Calculated properties

| Formula | Space group | Case | Theory | Remark | Result |
|---|---|---|---|---|---|
| alpha-quartz silicon dioxide | - | substitutional Re on the Si site, charge -1, spin 2, about C2 symmetry, nucleus: O with 2 Si at 1.62 to 1.63 Å, 4.28 Å from the atom with the most spin, mean of 2 alike | HSE06 | the ground state is unsure | isotropic hyperfine parameter a for ¹⁷O -0.70 MHz; A_dip(¹⁷O) (A∥ = A_iso + 2A_dip) -0.32 MHz; ¹⁷O quadrupole coupling constant -4.69 MHz; asymmetry parameter η 0.37; integrated spin magnetization in the atom's Voronoi volume 0.006 electrons; p-projected spin magnetization within the atom's PAW sphere 0.004 electrons |
| reaction Ir(acac)3* → Ir(acac)2* + acac* on Ir(111) precovered with 1.2 acac per nm² | - | 1.61 nm² cell, acac: acetylacetonate | optB88-vdW//rev-vdW-DF2 | the same calculation in rev-vdW-DF2 missed its lab check on clean surfaces' barriers; the barrier may be far too high, as the path may not begin at the reactant's lowest pose; DFT didn't follow the whole path | activation energy from the adsorbed reactant 1.22 eV |
| B-tantalum(V) oxide | - | W interstitial | HSE06 | a lower state may be missing; a further charge may be stable; this method missed its lab check | max. stable charge state q 6 e; lowest stable charge state 0.00 e |
| C54 TiSi2 | Fddd | Cr migration by the vacancy mechanism, path: the lowest for long-range travel along one line, on Ti's site, paired with a vacancy of Ti | RPBE | a rival form or path lies close; not checked against measurements | migration volume ΔV_m = ∂E_m/∂P 9.8 Å3; slope of migration energy vs. tensile biaxial strain in the (001) plane -129 meV/%; strain coefficient of the migration energy under uniaxial tension along [100] -53 meV/% |
| uncharged aqueous species [Ti(SO3)(OH)2(H2O)2] | - | octahedral, singlet, ligand bound by 2 O; ligand, in any protonation state: sulfite | B3LYP-D4/C-PCM with 12 explicit outer waters | - | mean Ti–O_ligand bond distance 2.098 Å; mean Ti–O(hydroxido) bond length 1.788 Å; average Ti–OH₂ bond length 2.126 Å; hydrogen-bond number N_HB (donor: solute, acceptor: outer waters) 6; number of hydrogen bonds donated to the solute by outer-shell water molecules 6 |
| polar Pca2₁ phase of Hf0.5Zr0.5O2 with 6.25 cat.% Gd and compensating vacancies on 1.56% of O sites | - | (001)-oriented film at -2% biaxial strain, single Hf15Zr15Gd2O63 special quasirandom structure, lowest unconstrained polarization-switching path found for 32 formula units | LDA | not checked against measurements; the path passes a structure below both polar states | polarization switching barrier 30.6 meV per formula unit |
| Zn-Ta co-doped wurtzite AlN with 8.33% Zn and 4.17% Ta on the cation sites | - | cell and ions relaxed to zero stress, single Al42Zn4Ta2N48 SQS cell | r2SCAN | not checked against measurements | lattice parameter a 3.135 Å; c-axis lattice constant 5.017 Å |
| dissociative electron ionisation of an isolated RuCl2Br molecule giving neutral RuCl2, Br⁺ and 2 outgoing electrons | - | - | PBE0-D3(BJ)//ωB97X-D3(BJ) | not checked against measurements | minimum energy thermochemically required for the reaction at 0 K 13.74 eV |